At the r2SCAN level, AuAlGeSe4 (I-4, No. 82) shows a computed smallest direct gap of 1.312 eV.